Calculated properties

Compound; Case; Functional; Remark; Result
interstitial H near the interface of SiO2 on Si(001); 1.2 Å into the Si from interface 1, bonded to 2 Si at charge +1, bonded to 1 Si at charge -1; DFT-HSE06; "one site in one model; this method missed its lab check"; isotropic Si-29 hyperfine coupling of the atom with the most spin (charge state 0) -193.9 MHz
interstitial H near the interface of HfSiO4 on Si(001); 0.1 Å into the amorphous HfSiO4 from interface 2, the lower (001) face of Si against HfSiO4, bonded to 2 Si at charge +1, bonded to 1 Si at charge -1; DFT-HSE06; "one site in one model; this method missed its lab check"; isotropic Si-29 hyperfine coupling of the atom with the most spin (charge state 0) -239.4 MHz
V_N–O complex near the interface of SiO2 with Si3N4; 0.7 Å into the amorphous Si3N4 from interface 1; DFT-HSE06; "one site in one model; this method missed its lab check"; isotropic Si-29 hyperfine coupling of the atom with the most spin (charge state 0) -1282.9 MHz
S-on-C substitutional center near the interface of SiO2 with the polar basal planes of 4H-SiC; 1.2 Å into the 4H-SiC from interface 1, the Si face, (0001), of 4H-SiC against SiO2, at a site bonded to 4 Si; DFT-HSE06; "one site in one model; this method missed its lab check"; isotropic Si-29 hyperfine coupling of the atom with the most spin (charge state +1) -306.3 MHz